Computed values

Task: estimate the r2SCAN result for Ru-substituting Si at the [001] symmetric tilt Σ5 (210) grain boundary in CsCl-type RuAl (substituting on the most open Ru site, one solute atom per 1.19 nm²) (remark: not checked against measurements).
Answer: segregation energy from a substitutional site in bulk RuAl (negative if bound) -2.33 eV

Q: What does r2SCAN give for Co in place of Al at the RuAl(110) / TiN(111) (Ti-terminated) coincidence interface (one solute atom per 1.64 nm², matched at 13:21 surface cells, rotated by 11.3°, TiN strained by 1.7% and -1.2%) (remark: not checked against measurements; an idealized interface, with no sites tried inside the TiN)?
A: The segregation energy from a substitutional site in bulk RuAl (negative if bound) (most stable site) is -0.28 eV.